Calculated properties

Q: What does GFN1-xTB (tight binding) give for silicon carbide in P4₂/mnm?
A: The lowest optical phonon frequency at Γ (imaginary shown as negative) is 137.3 cm⁻¹.

Q: What does PET-MAD-S 1.6+D3(BJ) (machine-learned potential) give for AgBC4N4 in P-43m (+2.25% uniaxial strain along [111])?
A: The total energy per atom referenced to zero strain is 0.472 meV per atom and the uniaxial stress σ (positive in tension) is 0.319 GPa.